Calculated properties

[r²SCAN+rVV10] In2TeSe2 (space group I41md): mean energy of the filled tellurium 5p states measured from the valence band edge = -1.30 eV, 4p-projected electron count per Se site in the occupied bands = 4.5, mean energy of the filled selenium 4p states measured from the valence band edge = -2.28 eV
[r²SCAN+rVV10] tetragonal Tl2MnSnSe4 (space group I-42m): mean energy of the filled tin 5s states measured from the valence band edge = -8.24 eV, 5p-projected electron count per Sn site in the occupied bands = 2.1, 4p-projected electron count per Se site in the occupied bands = 4.6, mean energy of the filled selenium 4p states measured from the valence band edge = -2.39 eV
[r²SCAN+rVV10] K3Na3GeI8 (space group R-3m): mean energy of the filled iodine 5p states measured from the valence band edge = -1.35 eV
[r²SCAN+rVV10] orthorhombic BaSn2S5 (space group Pccn): mean energy of the filled sulfur 3p states measured from the valence band edge = -1.82 eV
[r²SCAN+rVV10] monoclinic TlCdGeBr5 (space group C2/c): mean energy of the filled germanium 4s states measured from the valence band edge = -6.24 eV, 4p-projected electron count per Ge site in the occupied bands = 1.6, 4p-projected electron count per Br site in the occupied bands = 5.4, mean energy of the filled bromine 4p states measured from the valence band edge = -2.29 eV
[r²SCAN+U+rVV10] monoclinic GdMnCl6 (space group C2): mean energy of the filled chlorine 3p states measured from the valence band edge = -2.22 eV
[r²SCAN] rhombohedral AgIn2S3Cl (space group R-3m): mean energy of the filled sulfur 3p states measured from the valence band edge = -2.40 eV, 3p-projected electron count per Cl site in the occupied bands = 5.4, mean energy of the filled chlorine 3p states measured from the valence band edge = -3.42 eV
[r²SCAN] orthorhombic Ca3Ga2As4 (space group Pnnm): mean energy of the filled arsenic 4p states measured from the valence band edge = -2.29 eV
[r²SCAN+rVV10] orthorhombic RbPbBr3 (space group Cmcm): mean energy of the filled bromine 4p states measured from the valence band edge = -1.69 eV
[r²SCAN+rVV10] Rb2Li2PaTe4 (space group C2/m): mean energy of the filled tellurium 5s states measured from the valence band edge = -10.60 eV, 5p-projected electron count per Te site in the occupied bands = 4.8, mean energy of the filled tellurium 5p states measured from the valence band edge = -2.20 eV
[r²SCAN] orthorhombic CuInSeS (space group I212121): mean energy of the filled selenium 4p states measured from the valence band edge = -3.62 eV, 3p-projected electron count per S site in the occupied bands = 4.8, mean energy of the filled sulfur 3p states measured from the valence band edge = -4.13 eV
[r²SCAN+rVV10] Cs3Tl3CdCl8 (space group R-3m): mean energy of the filled cadmium 4d states measured from the valence band edge = -6.80 eV, 3p-projected electron count per Cl site in the occupied bands = 5.6, mean energy of the filled chlorine 3p states measured from the valence band edge = -1.51 eV
[r²SCAN+rVV10] monoclinic Ga2Te3 (space group P21/c): mean energy of the filled tellurium 5p states measured from the valence band edge = -2.54 eV
[r²SCAN+rVV10] tetragonal TlHgI (space group P4/nmm): mean energy of the filled iodine 5p states measured from the valence band edge = -2.22 eV
[r²SCAN+rVV10] monoclinic Pb5S2Br6 (space group C2/m): mean energy of the filled bromine 4p states measured from the valence band edge = -2.10 eV
[r²SCAN+rVV10] monoclinic CsRbSnTe2Se (space group C2/m): mean energy of the filled selenium 4p states measured from the valence band edge = -1.28 eV